Simulation summary

Si (Fd-3m), ordered alloy formed by replacing 1 out of every 16 Si atoms with Ge, cell formula Si15Ge, SG F-43m, charge 0, tensile axis [111], other σij = 0 | RPBE (remark: not checked against measurements; earlier instabilities weren't tested) | ideal tensile strength (first peak of the true stress): 17.8 GPa | engineering tensile strain at the peak stress: 17.5 % | change in the ideal tensile strength from the pure host's: -2.9 %
AlN (P63mc), wurtzite phase, tensile loading along [0001] at a fixed pressure of −2 GPa, remaining stresses relaxed, stress and strain measured from the hydrostatically loaded crystal | r²SCAN (remark: not checked against measurements) | ideal tensile strength (first peak of the true stress): 40.2 GPa | engineering tensile strain at the peak stress: 15 %